Crystal, Space group, Case, Functional, Remark, Result
tantalum (Ta), Im3̄m, "[11̄0] step on the (110) surface, non-reconstructed (9 9 2̄) vicinal slab, 1 ML step height, 14.8 Å terrace width", RPBE on rescaled PBEsol geometries, the same calculation in r2SCAN+rVV10 missed its lab check, formation energy per step-edge period 794 meV; ledge energy per unit length 168.1 meV/Å
NiSi2, Fm-3m, "slip by [100] on (001), between atomic planes 1.39 Å apart, under 2% compressive biaxial strain in the plane", LDA on r²SCAN geometries, not checked against measurements, "unstable stacking-fault energy, also relaxed sideways 1618 mJ/m²"